| compound | symmetry | case | observed | functional | mean hole mass by G0W0 [mₑ] |
|---|---|---|---|---|---|
| Cd2Ge2AsP3 | Pc | - | - | G0W0@r2SCAN, with spin-orbit coupling where it matters, averaged at 300 K, over all directions | 0.43 |
| BiMgCdAlTe2 | R3m | - | - | G0W0@r2SCAN, with spin-orbit coupling where it matters, averaged at 300 K, over all directions | 0.16 |
| ZnSiAs2 | Pna21 | start: r²SCAN, carriers: holes | - | G0W0@r2SCAN, with spin-orbit coupling where it matters, averaged at 300 K, over all directions | 0.41 |
| α-ruthenium tetraphosphide | - | - | - | G0W0@r2SCAN, with spin-orbit coupling where it matters, averaged at 300 K, over all directions | 0.75 |
| ZnB2S4 | I-4 | - | - | G0W0@r2SCAN, with spin-orbit coupling where it matters, averaged at 300 K, over all directions | 1.00 |
| SiC | Pnnm | start: r²SCAN, carriers: holes | SiC (α, P63mc): hole mass 1 m_e (weighted average) | G0W0@r2SCAN, with spin-orbit coupling where it matters, averaged at 300 K, over all directions | 1.07 |
| Cd2Sc3SbS8 | R-3m | start: r²SCAN, carriers: holes | - | G0W0@r2SCAN, with spin-orbit coupling where it matters, averaged at 300 K, over all directions | 0.66 |
| Sc3Mg2BiS8 | R-3m | start: r²SCAN, carriers: holes | - | G0W0@r2SCAN, with spin-orbit coupling where it matters, averaged at 300 K, over all directions | 0.89 |
| lead metaniobate (PbNb2O6) | P-3 | - | - | G0W0@r2SCAN, with spin-orbit coupling where it matters, averaged at 300 K, over all directions | 0.75 |
| PbSr3O4 | I-43m | start: r²SCAN, carriers: holes | - | G0W0@r2SCAN, with spin-orbit coupling where it matters, averaged at 300 K, over all directions | 0.28 |
| Cd2GeSiAs4 | I-4 | - | - | G0W0@r2SCAN, with spin-orbit coupling where it matters, averaged at 300 K, over all directions | 0.28 |
| WSBr | F-43m | - | - | G0W0@r2SCAN, with spin-orbit coupling where it matters, averaged at 300 K, over all directions | 14.73 |